[ωB97M-V//ωB97X-D3(BJ)] gaseous AlH(SiMe3), name: hydrido(trimethylsilyl)aluminium (remark: not checked against measurements): vertical ionization energy = 6.65 eV, adiabatic ionization energy = 5.87 eV, vertical electron affinity = 0.76 eV, adiabatic electron affinity = 1.29 eV, anion vertical detachment energy = 1.65 eV
[HSE06 (partly with r2SCAN force constants) + T-matrix and Boltzmann transport] cubic BAs (space group F-43m), Sb on B's site, charge +2, no free-carrier scattering, 1e20 defects/cm³ (remark: the same calculation in r2SCAN missed its lab check on dopants that give free carriers; from a small supercell, whose images affect the defect strongly): mean phonon-defect scattering rate from the force-constant change alone (1.5 THz) = 0.14 ns⁻¹, mean phonon-defect scattering rate from the force-constant change alone (2 THz) = 0.51 ns⁻¹, mean phonon-defect scattering rate from the force-constant change alone (3 THz) = 4.5 ns⁻¹, mean phonon-defect scattering rate from the force-constant change alone (4 THz) = 60 ns⁻¹, mean phonon-defect scattering rate from the force-constant change alone (6 THz) = 59 ns⁻¹, mean phonon-defect scattering rate from the force-constant change alone (8 THz) = 27 ns⁻¹
[ωB97M-V//ωB97X-D3(BJ)] removal of one neutral fluorine atom from C2F6⁺ in vacuum to leave C2F5⁺, parent molecule: hexafluoroethane (remark: not checked against measurements): dissociation energy at 0 K = 2.16 eV
[PBE0-D3(BJ)//ωB97X-D3(BJ)] dissociative ionization of gaseous YH2(NH2) to YH2⁺ + NH2 + 2e⁻ by electron impact (remark: not checked against measurements): thermochemical threshold energy at 0 K = 10.45 eV